Computed values

compound, symmetry, case, functional, result, experiment
Zr6Fe14Co8Zn, R3m, -, r2SCAN meta-GGA, density 7.79 g/cm³; energy above competing phases 55 meV/atom; cohesive energy 4.96 eV/atom; states at Fermi level 0.87 per eV per atom, -
La4CuCd3, P4/mmm, -, r2SCAN meta-GGA, density 6.93 g/cm³; energy above competing phases 19 meV/atom; cohesive energy 3.16 eV/atom; states at Fermi level 0.91 per eV per atom, -
LaZnSbO, P4/nmm, -, DFT (PBE), density 6.53 g/cm³; energy above competing phases -53 meV/atom; cohesive energy 4.54 eV/atom; states at Fermi level 0.024 per eV per atom, -
Rb2Li2SiO4, P-1, -, r2SCAN meta-GGA, density 3.60 g/cm³; energy above competing phases -18 meV/atom; cohesive energy 4.69 eV/atom, -
CaMnSb2, Pnma, -, r2SCAN+rVV10, density 5.48 g/cm³; energy above competing phases -36 meV/atom; cohesive energy 3.52 eV/atom; states at Fermi level 0.03 per eV per atom, "density = 5.43 g/cm³ (SrZnSb2 type, single crystal, X-ray density, X-ray diffraction)"
Bi2O3, P-3m1, -, r2SCAN+rVV10, density 10.22 g/cm³; energy above competing phases 89 meV/atom; cohesive energy 3.98 eV/atom, "Bi2O3 (P21/c): cohesive energy = 1735.6 kJ/mol (298.15 K, enthalpy of atomisation at 298 K); Bi2O3 (phase not stated): density = 9.044 g/cm³ (from fused basic nitrate)"
LiPtAl2, Fm-3m, -, r2SCAN meta-GGA, density 7.69 g/cm³; cohesive energy 4.50 eV/atom; states at Fermi level 0.23 per eV per atom, -
Nb2NiB2, P4/mbm, -, r2SCAN meta-GGA, density 7.86 g/cm³; energy above competing phases 71 meV/atom; cohesive energy 6.61 eV/atom; states at Fermi level 0.54 per eV per atom, -
Na2S2O6, P321, -, r2SCAN meta-GGA, density 2.47 g/cm³; energy above competing phases 26 meV/atom; cohesive energy 4.23 eV/atom, -
shandite Ni3Pb2S2, -, -, r2SCAN meta-GGA, density 8.73 g/cm³; energy above competing phases 4 meV/atom; cohesive energy 4.02 eV/atom; states at Fermi level 0.46 per eV per atom, "density = 8.867 g/cm³ (shandite, β, 298 K, X-ray density)"
Cs2Li4Te3, I4/mmm, -, r2SCAN meta-GGA, density 4.00 g/cm³; energy above competing phases 16 meV/atom; cohesive energy 2.83 eV/atom, -
LaRh2Tl, P63/mmc, -, DFT (PBE), density 10.77 g/cm³; energy above competing phases 134 meV/atom; cohesive energy 4.80 eV/atom; states at Fermi level 0.49 per eV per atom, -
OsTcO4, P21, -, r2SCAN meta-GGA, density 9.15 g/cm³; energy above competing phases 8 meV/atom; cohesive energy 5.64 eV/atom, -
U5N4F, I4/m, no spin, r2SCAN meta-GGA, density 14.68 g/cm³; cohesive energy 6.09 eV/atom; states at Fermi level 3.706 per eV per atom, -
La6In2ON, Fm-3m, -, r2SCAN meta-GGA, density 6.80 g/cm³; energy above competing phases -16 meV/atom; cohesive energy 4.93 eV/atom; states at Fermi level 0.40 per eV per atom, -
Eu2As2O7, C2/m, -, r2SCAN meta-GGA, density 5.34 g/cm³; cohesive energy 4.92 eV/atom; states at Fermi level 0.41 per eV per atom, -